First-principles data

Calculations on a Br atom (bonded to Ta of the surface; accepting an H bond from O) of reacted HBr (split into Br (on Ta) and H (on O)) on amorphous Ta₂O₅ bearing 4.7 OH groups per square nanometer (at a coverage of 0.79/nm²) with r2SCAN+rVV10 (remark: one small patch, and a learned potential made the glass; the surface is metastable, as it has a lower form; other products may be lower) yield a Br(adsorbate)-Ta(surface) bond distance of 2.70 angstrom, an accepted H-bond length (H···acceptor, O donor) of 2.31 angstrom and a z − z(top heavy atom of the adsorbate-free surface) of -0.6 angstrom.